First-principles data

According to r2SCAN meta-GGA, HgCu2SiTe2Se2 (space group C2) has a ρ of 6.34 g/cm3, an energy relative to the most stable decomposition products of 35 meV per atom and a cohesive energy of 3.05 eV per atom.
At the HSE06 hybrid DFT level, manganese mononitride (space group R3m) shows a volume per atom of 11.7 Å³/atom.
At the r2SCAN meta-GGA level, CrYO4F (space group C2/m) shows a ρ of 3.56 g/cm3, an energy relative to the most stable decomposition products of 4 meV per atom and a cohesive energy of 5.70 eV per atom.
At the Boltzmann equation in r2SCAN+U level, NiAsO3 (space group P-31m) (temperature: 300) shows a mode-averaged phonon linewidth normalized by frequency at room temperature in r2SCAN with a Hubbard U correction of 1.4 %.
At the r2SCAN meta-GGA level, BiRuO4 (space group P21/c) shows a highest magnetic moment on any atom of 1.26 μB, a spontaneous magnetization of 0.00 T and a ferromagnetic stabilization energy relative to the lowest competing magnetic order of -162 meV per magnetic atom.
According to r2SCAN meta-GGA, Mo4AlS8 (space group F-43m) has a TDDFT absorption depth at 30.4 nm of 25.8 nm, a TDDFT absorption depth at 58.4 nm of 8.7 nm, a TD-DFT reflectivity R at λ = 30.4 nm of 0.23 % and a TD-DFT reflectivity R at λ = 58.4 nm of 27.4 %.
According to r2SCAN, with independent particles, Ti4CrTe2 (space group I4/mcm) (gap: HSE06, wavelength: 365, period: 100, width: 30, height: 150) has a n (film, λ = 365 nm) of 2.87 and an Im(ñ) of the film at 365 nm of 2.54.
According to r2SCAN meta-GGA, Nb4SrK3O12 (space group Im-3m) has a compression modulus of 195 GPa.
According to r2SCAN+U, CoSr2TeO6 (space group R-3) has a rigidity modulus of 41 GPa and a Young's modulus of elasticity of 111 GPa.
At the Ziman's formula (on r2SCAN's electron-phonon coupling, with PBEsol's spin-orbit correction) level, AuSr2 (space group Pnnm) shows a (1/ρ)(dρ/dT) of the phonon-limited resistivity at room temperature in r2SCAN with any SOC correction of 0.339 % per K.
According to r2SCAN meta-GGA, the (30-2) ordered Mg0.6Hg0.4Se surface (space group C2) has an ionization potential of 6.10 eV.
According to r2SCAN meta-GGA, orthorhombic InS (space group Pnnm) (temperature: 300, carriers: holes, doping: 19) has an AMSET p-type PF_best/PF_worst at room temperature and the optimal doping for the best axis of 2.3, a ZT_max (p-type, T = 300 K, κ_ph assumed) of 0.28, a valence-band deformation potential of 2.4 eV and an ε_∞ used in AMSET of 8.5.